First-principles data

When CsAuNpTe3 (Cmcm) is calculated with r2SCAN+rVV10, the 5p orbital population per Cs atom (occupied states) is 6.0, the centroid of the occupied Cs 5p PDOS (E_VBM = 0) is -8.51 eV, the 5d orbital population per Au atom (occupied states) is 9.7, the centroid of the occupied Au 5d PDOS (E_VBM = 0) is -3.88 eV, the 6d orbital population per Np atom (occupied states) is 2.4 and the 5f orbital population per Np atom (occupied states) is 4.1. When VFeRu₂ (Fm-3m) is calculated with r²SCAN, the 3d orbital population per V atom (occupied states) is 3.8, the normalized first moment of the occupied V 3d projected density of states about EF is -2.66 eV, the 3d orbital population per Fe atom (occupied states) is 6.4, the normalized first moment of the occupied Fe 3d projected density of states about EF is -3.86 eV, the 4d orbital population per Ru atom (occupied states) is 7.4 and the normalized first moment of the occupied Ru 4d projected density of states about EF is -3.02 eV. We ran r²SCAN on ZrPtP (P-6m2) and found that its 4d orbital population per Zr atom (occupied states) is 3.1, its normalized first moment of the occupied Zr 4d projected density of states about EF is -2.87 eV, its 5d orbital population per Pt atom (occupied states) is 8.7, its normalized first moment of the occupied Pt 5d projected density of states about EF is -4.75 eV, its 3p orbital population per P atom (occupied states) is 3.8 and its normalized first moment of the occupied P 3p projected density of states about EF is -5.03 eV. When CdC4N2H4Cl2 (C2/m) is calculated with r2SCAN+rVV10, the 1s orbital population per H atom (occupied states) is 0.7, the centroid of the occupied H 1s PDOS (E_VBM = 0) is -5.94 eV, the 3p orbital population per Cl atom (occupied states) is 5.7 and the centroid of the occupied Cl 3p PDOS (E_VBM = 0) is -1.24 eV. When Sr₅Ge₂Si (I4/mcm) is calculated with r²SCAN, the 4s orbital population per Ge atom (occupied states) is 1.6, the normalized first moment of the occupied Ge 4s projected density of states about EF is -7.61 eV, the 4p orbital population per Ge atom (occupied states) is 4.0, the normalized first moment of the occupied Ge 4p projected density of states about EF is -1.34 eV, the 3p orbital population per Si atom (occupied states) is 4.2 and the normalized first moment of the occupied Si 3p projected density of states about EF is -1.03 eV. When Rb₂CuNiO₄ (Fdd2) is calculated with r2SCAN+U, the 2p orbital population per O atom (occupied states) is 5.1 and the centroid of the occupied O 2p PDOS (E_VBM = 0) is -2.46 eV. When LuOsO₄ (P-1) is calculated with r²SCAN, the 5d orbital population per Lu atom (occupied states) is 1.1, the centroid of the occupied Lu 5d PDOS (E_VBM = 0) is -4.29 eV, the 4f orbital population per Lu atom (occupied states) is 14, the centroid of the occupied Lu 4f PDOS (E_VBM = 0) is -3.04 eV, the 5d orbital population per Os atom (occupied states) is 5.3 and the centroid of the occupied Os 5d PDOS (E_VBM = 0) is -4.38 eV. We ran r²SCAN on Th₈Al₄H₁₁ (P-42m) and found that its 1s orbital population per H atom (occupied states) is 1.0 and its normalized first moment of the occupied H 1s projected density of states about EF is -5.17 eV. We ran r²SCAN on Zr₃Zn₂Ga₄ (C2/m) and found that its 4p orbital population per Ga atom (occupied states) is 2.6 and its normalized first moment of the occupied Ga 4p projected density of states about EF is -3.45 eV. We ran r²SCAN on BaMg₆In₄ (P-6m2) and found that its 5p orbital population per Ba atom (occupied states) is 6.0, its normalized first moment of the occupied Ba 5p projected density of states about EF is -14.21 eV, its 5s orbital population per In atom (occupied states) is 1.6, its normalized first moment of the occupied In 5s projected density of states about EF is -5.70 eV, its 5p orbital population per In atom (occupied states) is 3.4 and its normalized first moment of the occupied In 5p projected density of states about EF is -2.16 eV. We ran r²SCAN on Pd₉PtSb₂ (P4/mmm) and found that its 5p orbital population per Sb atom (occupied states) is 3.0 and its normalized first moment of the occupied Sb 5p projected density of states about EF is -4.83 eV. When CrNiRhPt (Pmmm) is calculated with r²SCAN, the 5d orbital population per Pt atom (occupied states) is 8.9 and the normalized first moment of the occupied Pt 5d projected density of states about EF is -4.03 eV. We ran r²SCAN on EuBiW₂O₉ (Pnma) and found that its 6p orbital population per Bi atom (occupied states) is 1.3, its centroid of the occupied Bi 6p PDOS (E_VBM = 0) is -3.00 eV, its 5d orbital population per W atom (occupied states) is 3.1, its centroid of the occupied W 5d PDOS (E_VBM = 0) is -4.28 eV, its 2p orbital population per O atom (occupied states) is 4.8 and its centroid of the occupied O 2p PDOS (E_VBM = 0) is -2.56 eV. We ran r2SCAN+U on CsPuI₆ (P-1) and found that its 5p orbital population per Cs atom (occupied states) is 6.0, its centroid of the occupied Cs 5p PDOS (E_VBM = 0) is -7.63 eV, its 6d orbital population per Pu atom (occupied states) is 2.4, its 5f orbital population per Pu atom (occupied states) is 5.1, its centroid of the occupied Pu 5f PDOS (E_VBM = 0) is -1.92 eV and its 5p orbital population per I atom (occupied states) is 5.2. We ran r2SCAN+rVV10 on C₁₂H₃₄Cl₆O₁₄Tb₂ (P-1) and found that its 5d orbital population per Tb atom (occupied states) is 1.2, its centroid of the occupied Tb 5d PDOS (E_VBM = 0) is -2.88 eV, its 1s orbital population per H atom (occupied states) is 0.5, its centroid of the occupied H 1s PDOS (E_VBM = 0) is -5.25 eV, its 2p orbital population per C atom (occupied states) is 2.6 and its centroid of the occupied C 2p PDOS (E_VBM = 0) is -4.94 eV. We ran r²SCAN on RbKZnPb (Amm2) and found that its 4p orbital population per Rb atom (occupied states) is 6.0, its centroid of the occupied Rb 4p PDOS (E_VBM = 0) is -12.66 eV, its 3p orbital population per K atom (occupied states) is 6.0, its centroid of the occupied K 3p PDOS (E_VBM = 0) is -15.58 eV, its 3d orbital population per Zn atom (occupied states) is 10 and its centroid of the occupied Zn 3d PDOS (E_VBM = 0) is -7.17 eV. When C₂₂H₁₈N₂O₄ (P-1) is calculated with r2SCAN+rVV10, the 2p orbital population per N atom (occupied states) is 3.6 and the centroid of the occupied N 2p PDOS (E_VBM = 0) is -4.14 eV. We ran r²SCAN on Sr₂YAu₄Ga₃ (P-4m2) and found that its 4p orbital population per Ga atom (occupied states) is 2.7 and its normalized first moment of the occupied Ga 4p projected density of states about EF is -2.73 eV. We ran r²SCAN on YZrIn₂ (P4/mmm) and found that its 4d orbital population per Y atom (occupied states) is 2.2, its normalized first moment of the occupied Y 4d projected density of states about EF is -1.78 eV, its 4d orbital population per Zr atom (occupied states) is 3.1, its normalized first moment of the occupied Zr 4d projected density of states about EF is -1.52 eV, its 5s orbital population per In atom (occupied states) is 1.1 and its normalized first moment of the occupied In 5s projected density of states about EF is -5.93 eV. We ran r²SCAN on Ag₂CuGaF₆ (P2₁/c) and found that its 4p orbital population per Ga atom (occupied states) is 0.6, its normalized first moment of the occupied Ga 4p projected density of states about EF is -7.87 eV, its 2p orbital population per F atom (occupied states) is 5.6 and its normalized first moment of the occupied F 2p projected density of states about EF is -6.58 eV. When PbSiSe₃ (C2/m) is calculated with r2SCAN+rVV10, the 6s orbital population per Pb atom (occupied states) is 1.9, the centroid of the occupied Pb 6s PDOS (E_VBM = 0) is -7.09 eV, the 6p orbital population per Pb atom (occupied states) is 1.6, the 3p orbital population per Si atom (occupied states) is 2.3, the 4p orbital population per Se atom (occupied states) is 4.5 and the centroid of the occupied Se 4p PDOS (E_VBM = 0) is -2.15 eV. We ran r2SCAN+rVV10 on HfV₂Se₆ (C2/m) and found that its 5d orbital population per Hf atom (occupied states) is 2.8, its 3d orbital population per V atom (occupied states) is 3.7, its normalized first moment of the occupied V 3d projected density of states about EF is -2.26 eV, its 4p orbital population per Se atom (occupied states) is 4.4 and its normalized first moment of the occupied Se 4p projected density of states about EF is -2.88 eV. We ran r2SCAN+U+rVV10 on MgNi(OH)2Cl2 (P3m1) and found that its 3d orbital population per Ni atom (occupied states) is 8.2, its centroid of the occupied Ni 3d PDOS (E_VBM = 0) is -2.81 eV, its 2p orbital population per O atom (occupied states) is 5.2, its centroid of the occupied O 2p PDOS (E_VBM = 0) is -3.51 eV, its 1s orbital population per H atom (occupied states) is 0.3 and its centroid of the occupied H 1s PDOS (E_VBM = 0) is -6.06 eV. We ran r²SCAN on TiNb2Pd (P4mm) and found that its 3d orbital population per Ti atom (occupied states) is 2.8, its normalized first moment of the occupied Ti 3d projected density of states about EF is -1.56 eV, its 4d orbital population per Nb atom (occupied states) is 4.3, its normalized first moment of the occupied Nb 4d projected density of states about EF is -1.94 eV, its 4d orbital population per Pd atom (occupied states) is 9.2 and its normalized first moment of the occupied Pd 4d projected density of states about EF is -3.88 eV. We ran r²SCAN on Er(ClO4)3·H2O (P-1) and found that its 5d orbital population per Er atom (occupied states) is 1.2, its centroid of the occupied Er 5d PDOS (E_VBM = 0) is -5.09 eV, its 1s orbital population per H atom (occupied states) is 0.3, its centroid of the occupied H 1s PDOS (E_VBM = 0) is -6.77 eV, its 3p orbital population per Cl atom (occupied states) is 1.4 and its centroid of the occupied Cl 3p PDOS (E_VBM = 0) is -7.35 eV. We ran r²SCAN on La₂Mg₄FePt (Amm2) and found that its 5d orbital population per Pt atom (occupied states) is 9.2 and its normalized first moment of the occupied Pt 5d projected density of states about EF is -3.49 eV. We ran r²SCAN on ZnTi₃N₂ (P6₃/mmc) and found that its 3d orbital population per Zn atom (occupied states) is 9.9, its normalized first moment of the occupied Zn 3d projected density of states about EF is -6.98 eV, its 3d orbital population per Ti atom (occupied states) is 2.7, its normalized first moment of the occupied Ti 3d projected density of states about EF is -2.94 eV, its 2p orbital population per N atom (occupied states) is 4.2 and its normalized first moment of the occupied N 2p projected density of states about EF is -5.70 eV. We ran r²SCAN on LaScAu (P4/nmm) and found that its 5d orbital population per La atom (occupied states) is 2.4, its normalized first moment of the occupied La 5d projected density of states about EF is -1.24 eV, its 4f orbital population per La atom (occupied states) is 0.1, its normalized first moment of the occupied La 4f projected density of states about EF is -1.51 eV, its 3d orbital population per Sc atom (occupied states) is 1.8 and its normalized first moment of the occupied Sc 3d projected density of states about EF is -1.67 eV. When K₃Cu₃Nb₂Se₈ (C2/c) is calculated with r2SCAN+rVV10, the 3p orbital population per K atom (occupied states) is 6.0, the centroid of the occupied K 3p PDOS (E_VBM = 0) is -13.80 eV, the 3d orbital population per Cu atom (occupied states) is 9.7, the centroid of the occupied Cu 3d PDOS (E_VBM = 0) is -2.07 eV, the 4d orbital population per Nb atom (occupied states) is 4.1 and the 4p orbital population per Se atom (occupied states) is 4.7. When RhSn₄S₈ (R-3m) is calculated with r²SCAN, the 4d orbital population per Rh atom (occupied states) is 8.0, the normalized first moment of the occupied Rh 4d projected density of states about EF is -2.96 eV, the 5s orbital population per Sn atom (occupied states) is 1.4, the normalized first moment of the occupied Sn 5s projected density of states about EF is -8.14 eV, the 5p orbital population per Sn atom (occupied states) is 1.9 and the 3p orbital population per S atom (occupied states) is 4.5. We ran r2SCAN+rVV10 on La2PtSe (R-3m) and found that its 4p orbital population per Se atom (occupied states) is 4.6 and its normalized first moment of the occupied Se 4p projected density of states about EF is -3.76 eV. We ran r²SCAN on ZrTiSbAs (P-6m2) and found that its 5p orbital population per Sb atom (occupied states) is 3.7, its normalized first moment of the occupied Sb 5p projected density of states about EF is -3.01 eV, its 4s orbital population per As atom (occupied states) is 1.5, its normalized first moment of the occupied As 4s projected density of states about EF is -11.93 eV, its 4p orbital population per As atom (occupied states) is 3.8 and its normalized first moment of the occupied As 4p projected density of states about EF is -3.97 eV.